Simulation summary

According to r2SCAN meta-GGA, V_O near the orthorhombic Hf0.5Zr0.5O2(100)/amorphous SiO2 interface (2.1 Å from interface 2 in a-SiO2, coordinated by 2 Si) (remark: one site in one model; shallow levels aren't counted) has a stable charge state with the Fermi level at the VBM of orthorhombic Hf0.5Zr0.5O2 of 2 e and a stable charge state with the Fermi level at the CBM of orthorhombic Hf0.5Zr0.5O2 of 0.00 e.